Calculations on a two-dimensional structure of Cl2 Zn1 in R-3m, No. 166 (thickness 1 layer) with LDA yield an ionization potential of 7.99 eV.
With PBE, we obtain for the (100) face of rutile GeO2 in P42/mnm, No. 136 (6.7 Å thin film) an ionization potential of 8.45 eV.